DFT results

Q: What does HSE06 hybrid DFT give for Ta on Ga's site in zinc-blende GaAs (F-43m) (neutral, 2 unpaired electrons) (remark: from a small supercell, whose images affect the defect strongly)?
A: The onsite force constant Φ_ii of the tantalum atom along any direction is 15.6 eV/Å².